Q: What does r2SCAN+rVV10 give for a free-standing (111) film of 5 cation layers cut from polar orthorhombic (Pca21) Hf0.5Zr0.5O2 (polar axis c, Hf and Zr in alternate planes, with 1 HF taken up on each face per 45 Å² cell) (remark: not checked against measurements; sensitive to the arrangement of H; the k-mesh can miss a band edge)?
A: The IP of the P+ surface is 6.22 eV, the ionization energy (IE) at the face with negative polarization charge is 7.73 eV, the EA (positive polar face) is 2.97 eV, the electron affinity of the negative polar surface is 4.47 eV and the calculated energy gap (counting any surface states) is 3.25 eV.

Task: estimate the one-shot HSE06 on r2SCAN+rVV10 orbitals and geometries result for a free-standing ZrO2 slab (parent phase: polar orthorhombic Pca21, orientation: (001), cation layers: 6) (polar axis along c, 3 H2O adsorbed on each surface and 1 H⁺ transferred from the positive to the negative surface per 27 Å² cell) (remark: not checked against measurements; some molecules are loosely bound and turn easily; sensitive to the arrangement of H; the k-mesh can miss a band edge).
Answer: IP of the P+ surface 7.13 eV, ionization energy (IE) at the face with negative polarization charge 6.23 eV, EA (positive polar face) 1.47 eV, electron affinity of the negative polar surface 0.58 eV and calculated energy gap (counting any surface states) 5.65 eV

Task: estimate the one-shot HSE06 on r2SCAN+rVV10 orbitals and geometries result for the 5-cation-layer free-standing R3 HfO2(111) slab (indices referred to a 5.1 × 5.1 × 5.1 Å cell, 1 F⁻ adsorbed on the positive surface and as many F substituting for O on the negative surface per 44 Å² cell) (remark: not checked against measurements; it may have no barrier to the lower form; only metastable; the k-mesh can miss a band edge).
Answer: IP of the P+ surface 8.44 eV, ionization energy (IE) at the face with negative polarization charge 7.89 eV, EA (positive polar face) 2.72 eV, electron affinity of the negative polar surface 2.17 eV and calculated energy gap (counting any surface states) 5.73 eV